DFT results

behierite (TaBO4) by HSE06 => calculated least direct gap 5.30 eV, density 8.04 g/cm³, energy above competing phases -56 meV/atom; vs experiment: density 7.86 g/cm³ (behierite)
hexagonal Ba3NiC6 (P63/m) by r2SCAN+rVV10 => net magnetic moment 0.00 μB/atom